We ran LAK ΔSCF on r2SCAN geometries on an O atom (bonded to 1 Al at 1.77 Å, 1 Hf at 1.99 Å and 1 Ti at 2.04 Å; bonded to the added Al; 2.0 Å into the monoclinic HfO2(010) from the electrode's outer plane) at Al on Hf's site (3.3 Å into the monoclinic HfO2(010) from the electrode's outer plane) in a stack of (010)-oriented monoclinic HfO2 between two (001)-oriented TiN electrodes (remark: atoms' shifts narrowly missed their lab check; one small model of the interface; the stack has a lower, rebuilt form; the oxide's binding energies are probably too high) and found that its core-level O 1s binding energy (from the Fermi level, calibrated to one measured line) is 530.80 eV.

When N on O's site next to Zr on Si's site in α-quartz SiO2 [P3221] (in its lowest form at each charge) is calculated with HSE06 (remark: the pair may not be bound; depends on the cell's size; energies and stresses disagree on it; not checked against measurements), the pressure coefficient of the transition level's height above the valence band (+1/0) is 123 meV/GPa and the pressure coefficient of the transition level's depth below the conduction band (+1/0) is -18 meV/GPa.

We ran PBE0-D3(BJ) on r2SCAN+rVV10 geometries on the reaction Ge-S + H2S → Ge-SH + H-S of one molecule with one Ge-S bond in glassy GeS2 (attack on Ge bonded to 4 S, cleaving one typical 2.26 Å bond to S that bridges 2 Ge at 82°) (remark: the same calculation in r2SCAN+rVV10 missed its lab check on reaction energies; a learned potential made the glass) and found that its reaction energy (from the free gas and the empty glass, negative if favourable) is 0.03 eV.

We ran r2SCAN ΔSCF on r2SCAN+rVV10 geometries on a C atom (bonded to 3 H and C; one of 3 alike) of intact adsorbed dicobalt hexacarbonyl tert-butylacetylene on bare Ir(111) (coverage 0.63 per nm²) (remark: its lab check passed, but had no case like this; partly dissociated, with a bond stretched by over 18%; at best metastable, as a reacted form is lower) and found that its core-level C 1s binding energy (from the Fermi level, calibrated to one measured line) is 283.43 eV.

When the dissociation of adsorbed SiH3Cl into adsorbed SiH2Cl and H on Br-covered, Si-terminated tetragonal MoSi2(112) (6.5 Br nm⁻²) (lateral cell area: 1.24 nm²) is calculated with rev-vdW-DF2 (remark: this method missed its lab check on clean surfaces' barriers; the surface itself rearranges; the layer has a lower arrangement that the search missed; the barrier may be too high, as the path starts above the reactants' lowest state; the layer rearranges into a higher form than its reference, and a lower one may exist), the activation barrier from the adsorbed reactant is 0.98 eV.

When interstitial H near the Si(001)/Al2O3 interface (0.2 Å into the amorphous Al2O3 from interface 1, the upper (001) face of Si against Al2O3, bonded to 1 O at charge +1, bonded to 1 Si at charge -1) is calculated with HSE06 (remark: one site in one model; includes a wider rearrangement of the stack; not converged with the cell's size; its depth differs with its charge; this method missed its lab check), the transition level above valence band of Si (+1/-1) is 0.73 eV, the transition level below conduction band of Si (+1/-1) is 0.39 eV, the transition level above valence band of amorphous Al2O3 (+1/-1) is 2.94 eV and the transition level below conduction band of amorphous Al2O3 (+1/-1) is 2.50 eV.

We ran PBEsol ΔSCF on r2SCAN+rVV10 geometries on a surface Mo atom (bonded to 10 Mo, and to F and C of the adsorbate; level with the adsorbate-free surface's top heavy atom; one of 2 alike) beside intact adsorbed CF2 on bare Mo(110) surface (adsorbate coverage of 0.89 per nm²) (remark: its lab check passed, but had no case like this; at best metastable, as a reacted form is lower) and found that its core-level Mo 3d5/2 binding energy (from the Fermi level, calibrated to one measured line) is 227.83 eV and its core-level Mo 3d5/2 binding-energy shift (relative to the substrate's own line) is -0.07 eV.

We ran RPBE//rev-vdW-DF2 on the step CH3OH* → CH3O* + H* on COD-precovered Ru(0001) (1.3 COD/nm²) (1.59 nm² cell, cod: 1,5-cyclooctadiene) (remark: the clean surface's cell may differ in width) and found that its energy of the transition state less that on the clean surface, both relative to the gas is 0.03 eV.

When Si-Ge bond oxidation in an aqueous medium with ClO⁻ as the oxidant (SiGe represented by a SiH(OH)2-GeH3 cluster) (3 additional explicit water molecules, 1 M etchant, stepwise oxidation) is calculated with ωB97M-V/SMD//B3LYP-D4 (remark: this method missed its lab check; the change with temperature is unreliable; only the oxidant's O transfer was searched, and its Cl transfer may be much faster; ωB97M-V's barriers for Ge and SiGe are far above those from measured etch rates), the Gibbs energy barrier at 80 °C (largest rise from the reactants or any minimum reached first) is 45.4 kJ/mol and the log10 of the Eyring rate per bond in s⁻¹ (80 °C, 1 mol/L of etchant) is 6.2.

When V_O with added N near the a-Al2O3/a-InGaZn4O7 interface (distance from interface 1 into the amorphous InGaZn4O7: 1.0 Å) is calculated with TASK (remark: one site in one model; one charge is only metastable; the glass itself may hold the carrier; a nearby site is lower; a lower state of another sort isn't counted; includes a wider rearrangement of the stack; an unsure charge correction; the same calculation in HSE06 missed its lab check), the transition level above valence band of amorphous InGaZn4O7 (+5/+2) is -0.01 eV.

We ran r2SCAN on HSE06 geometries on the H-Sc pair (H_i–Sc_Hf) in baddeleyite-type hafnium dioxide (charge +1, spin 1/2, about C1 symmetry, nucleus: Hf with 7 O at 2.02 to 2.26 Å, 2.15 Å from the atom with the most spin) (remark: the isotropic part lacks core polarization) and found that its isotropic ¹⁷⁷Hf hyperfine coupling a is -18.2 MHz and its axial ¹⁷⁷Hf hyperfine coupling b (A∥ = a + 2b) is -0.60 MHz.

When the recoil ejection of MoO from the surface of O-doped ML MoS2, 8.6 nm⁻² of O on S sites (outward-normal kick to the whole MoO group incl. shared ligands, 3 Mo-S, 2 Mo-O and 2 O-Mo bonds to the surface, Mo 1.63 Å below the highest atom, 1.40 nm² cell, 0 K) is calculated with RPBE on r2SCAN geometries (remark: not checked against measurements), the frozen-atom removal energy (to take neutral MoO far away with every atom frozen) is 12.95 eV.

We ran HSE06 on r2SCAN geometries on an In atom (bonded to 7 O; 3.72 Å from the defect) at an O vacancy holding one H (charge -1; as H on metal; the missing O was bonded to 1 In and 2 Ga; nearest metals Ga at 1.9 Å, Ga at 2.0 Å, In at 2.3 Å, In at 3.0 Å and Zn at 3.5 Å) in a-InGaZnO (In:Ga:Zn = 2:1:1) (remark: such values missed their lab check, which had only other elements; a learned potential made the glass; it may ionize in a larger cell; metals trap two of the electrons, and in HSE06 such forms are almost never as stable as charge +1) and found that its quadrupole coupling C_Q of ¹¹⁵In is -280 MHz.

We ran r2SCAN on an O atom (bonded to 2 Ga and 1 Zn; 2.82 Å from the defect) at an O vacancy holding one H (charge -1; as H on metal; the missing O was bonded to 3 Ga; nearest metals Ga at 1.5 Å, Ga at 1.9 Å, Ga at 2.0 Å, Zn at 2.5 Å and Zn at 3.4 Å) in Ga-Zn-O in the amorphous phase (Ga:Zn at. ratio 1:2) (remark: not checked against measurements; a learned potential made the glass; it may ionize in a larger cell; metals trap two of the electrons, and in HSE06 such forms are almost never as stable as charge +1; without the cell's charged background, about 0.2 eV higher per unit of positive charge; with the core hole its sign may differ) and found that its initial-state O 1s binding-energy shift (relative to its element's mean in the defect-free film) is -0.32 eV and its initial-state O 1s binding-energy shift (relative to the same atom without the defect) is -0.42 eV.

When Hf migration by the interstitial mechanism in anatase TiO2 [I41/amd] (path: the lowest for long-range travel, charge +4) is calculated with HSE06 (remark: not checked against measurements), the migration barrier is 2.12 eV, the migration volume (positive if pressure raises the barrier) is -2.8 Å³, the slope of the migration barrier with tensile biaxial strain in the (001) plane is 17 meV/%, the slope of the migration barrier with tensile strain under uniaxial stress along [100] (minimum over orientations) is -105 meV/% and the slope of the migration barrier with tensile strain under uniaxial stress along [100] (maximum over orientations) is 119 meV/%.

We ran PBEsol on Nb-for-Rh substitution at the Σ5 (310)[001] symmetric tilt grain boundary in RhAl of CsCl type (solute coverage of one atom per 0.84 nm²) (remark: not checked against measurements) and found that its Rice-Wang change in the work of separation per solute atom (negative if embrittling) (solute left where the cleavage finds it) is 0.93 eV.

When SiHCl3 adsorbed on Si-terminated NbSi2(10-12) precovered with 3.9 CH3O per nm² (1.53 nm² cell) is calculated with r2SCAN+rVV10//rev-vdW-DF2 (remark: the same calculation in rev-vdW-DF2 missed its lab check on clean surfaces; it may split as it lands), the adsorption energy (negative if bound) is -0.54 eV.

We ran a mean-field microkinetic model on optB88-vdW//rev-vdW-DF2 (worse than guessing on published processes) on thermal CoSi2 ALD on Si-terminated CoSi2(111) with the cobalt amidinate Co(iPr-amd)2 as precursor and SiH2Cl2 as the subsequent co-reactant (doses: 10 Pa for 2 s then 100 Pa for 10 s, with 5 s purges, iPr-amd: N,N'-diisopropylacetamidinate) (remark: this model missed its lab check; growth from the precursor alone may be false; the precursor already loosens a ligand as it lands; the model has no sink for the precursor's carbon, so any that stays limits growth; some by-products' volatility is assumed; saturation is unsure, as dense layers rebuild the surface; self-limited growth, with solid Si3N4 favoured; growth that counts as self-limited may still rise with the dose) and found that its net Co growth per cycle (400 °C) is 0.61 atoms/nm² and its net Si growth per cycle (400 °C) is 1.2 atoms/nm².

We ran LAK ΔSCF on r2SCAN geometries on a metal with a share of the trapped electrons at an O vacancy (charge 0) in In-Ga-O in the amorphous phase (In:Ga at. ratio 1:1) (remark: not checked against measurements; a learned potential made the glass; some sites may ionize in a larger cell; some sites aren't minima in HSE06; some sites include a lasting rearrangement of the glass) and found that its core-level In 3d binding-energy shift (relative to its element's mean in the defect-free film, mean over 31 sites where that is In) is -0.32 eV, its core-level In 3d binding-energy shift (relative to its element's mean in the defect-free film, lowest of 31 sites where that is In) is -0.87 eV, its core-level In 3d binding-energy shift (relative to its element's mean in the defect-free film, highest of 31 sites where that is In) is 0.18 eV, its scatter (1σ) of the core-level In 3d binding-energy shift (over 31 sites where that is In) is 0.26 eV, its core-level In 3d binding-energy shift (relative to its element's mean in the defect-free film, mean over the 4 sites where it's bonded to 3 O) is -0.16 eV and its core-level In 3d binding-energy shift (relative to its element's mean in the defect-free film, mean over the 20 sites where it's bonded to 4 O) is -0.31 eV.

When a Ga atom (bonded to 4 O at 1.81 to 1.89 Å) (the 2nd highest in coupling of 3 such) in a-InGaZnO (In:Ga:Zn = 2:3:1) (quenched sample no. 4, free of defects) is calculated with LAK on r2SCAN geometries (remark: such values missed their lab check; a learned potential made the glass), the quadrupole coupling C_Q of ⁷¹Ga is -18.4 MHz.

When a perovskite (CaTiO3)_8 cell with Mg occupying 1 and Nb occupying 2 of the Ti positions (minimum-energy configuration among those sampled, fully optimized, P1 symmetry, a ≤ b ≤ c in pseudocubic notation, monodomain, clamped-cell response at 0 K) is calculated with LDA (remark: the same calculation in r2SCAN+rVV10 missed its lab check; the cell is polar, so this may be a frozen ferroelectric's response; r2SCAN+rVV10 overestimates undoped CaTiO3's permittivity), the permittivity between fields of ±1 MV/cm (along b) is 110, the polarization induced by 1 MV/cm (along b, in the stiffer sense) is 9.47 μC/cm², the energy density stored at 1 MV/cm (along b, in the stiffer sense) is 3.96 J/cm³, the polarization induced by 1 MV/cm (along b, in the softer sense) is 9.76 μC/cm² and the energy density stored at 1 MV/cm (along b, in the softer sense) is 4.21 J/cm³.

We ran HISS on a substitutional Cl impurity (Cl_C) in diamond (carbon) (total spin moment of 2 μB in the +1 charge state and 3 μB in the 0 charge state) (remark: the spin is unsure; such values missed their lab check) and found that its vertical emission energy if radiative (electron capture at charge +1) is 2.00 eV, its vertical photoionization energy (electron release from charge 0) is 3.70 eV, its vertical emission energy if radiative (hole capture at charge 0) is 2.32 eV and its vertical photoionization energy (hole release from charge +1) is 4.01 eV.

When an O vacancy near the interface of SiO2 on a Si0.75Ge0.25(110) layer strained to the Si lattice (z = 4.3 Å into a-SiO2 (z = 0 at interface 1), bonding neighbors: 2 Si) is calculated with HSE06 (remark: one site in one model; this method missed its lab check), the effective correlation energy U (charge +1) is -2.12 eV.

We ran rev-vdW-DF2 on splitting of chemisorbed CH3CH2CH2 into adsorbed CH3CH2CH and a hydrogen adatom on Al-terminated Ni2Al3(10-11) (remark: this method missed its lab check) and found that its activation barrier from the adsorbed reactant is 1.40 eV.

We ran DD-PBE0 on r2SCAN+rVV10 geometries on a (111) SrO/BaO superlattice in the rock-salt structure ((m, n) = (3, 1) cation layers, stress σ = 0, space group R-3m) (remark: not checked against measurements) and found that its calculated band gap is 4.94 eV.

We ran r2SCAN on H interstitial in amorphous In-Si-Zn-O (In:Si:Zn = 3:1:2) (Fermi level at the conduction band edge, relative to ½H2) (remark: a learned potential made the glass; the activation energy is too high, to judge by measurements on In-Ga-Zn oxides) and found that its standard deviation over samples of the lowest formation energy plus long-range migration barrier (charge +1) is 0.07 eV.

We ran rev-vdW-DF2 on double-layer WSSe with AbA BcB stacking order and S-terminated outer surfaces (planes S, W, Se, Se, W, S) (at 1 GPa vertical pressure, sites listed from the bottom up, capitals for anions) (remark: not checked against measurements) and found that its valence band maximum relative to the vacuum above is -5.864 eV and its conduction band minimum relative to the vacuum above is -4.484 eV.

We ran r2SCAN on the vacancy-Sn pair (V_In–Sn_Ga) in IGZO (InGaZnO4) [P2/m, No. 10] (cation-ordered structure, In site coordinated by 6 O, average distance 2.19 Å, total magnetic moment 2 μB for q = 0 and 1 μB for q = -1) (remark: one charge is never the lowest (negative U); the same atoms are lower as another defect) and found that its mass-weighted displacement ΔQ between the charge states (0/-1) is 1.40 amu^½ Å and its largest displacement of an atom between the charge states (0/-1) is 0.08 Å.

When diffusion of interstitial H in tantalum disilicide (TaSi2) [P6222, No. 180] (at the highest-energy saddle point for 3D diffusion, H coordinated by 3 Si and 1 Ta) is calculated with r2SCAN (remark: rough, from a coarse k-mesh), the relaxation volume is 2.9 Å³.

We ran HISS on oxygen vacancy in amorphous In–Ga–O (In:Ga = 3:1) (realization no. 5 of the 180-atom cell) (remark: a learned potential made the glass; not checked against measurements; corrected for the glass's own relaxation) and found that its long-range migration barrier from the deepest site (charge +2) is 1.66 eV.

We ran HSE06 on Al on Zr's site next to Ga on Hf's site in HfZrO4 [Pc] (polar orthorhombic phase, Hf and Zr in alternate (001) planes, charge -1, spin 1/2, about C1 symmetry, nucleus: O with 1 Al at 1.98 Å, 1 Zr at 2.02 Å and 1 Hf at 2.10 Å, 2.52 Å from the atom with the most spin) (remark: this charge is never the stable one) and found that its principal ¹⁷O hyperfine value (smallest in size) is -2.42 MHz, its principal ¹⁷O hyperfine value (middle in size) is -2.57 MHz, its principal ¹⁷O hyperfine value (largest in size) is -30.8 MHz and its core-polarization part of the isotropic ¹⁷O hyperfine coupling is 7.63 MHz.

When the band of the O-H stretch of weakly hydrogen-bonded OH bonded to three La (the higher in wavenumber of 2 such; one mode per cell) on hydroxylated h-La2O3(0001) slab carrying 10.0 OH groups per nm² (A_cell = 1.2 nm²) is calculated with PBEsol (remark: not checked against measurements; one of several forms of this termination; rough, from few k-points), the infrared intensity (per cell, summed over both in-plane directions) is 420 km/mol.